Calculated properties

low-density amorphous structure of InGaZnO₄ at 5.53 grams per cubic centimetre, Zn atom (bonded to 4 O at 1.91 to 2.03 Å), defect-free, quenched sample 3
functional: r2SCAN with semicore states
remark: such values missed their lab check; a learned potential made the glass
⁶⁷Zn quadrupole coupling constant (C_Q): -24.1 MHz